Computed values

| formula | symmetry | case | theory | minimum optical phonon frequency ω_min at the Γ point (imaginary modes negative) [1/cm] |
|---|---|---|---|---|
| Sn7SSe5Te | R3m | - | r²SCAN | 23.86 |
| Ta₂W₂Mo | I4mm | under uniaxial strain of +1% in the [100] direction | SevenNet-l3i5 (machine-learned potential) | 82.75 |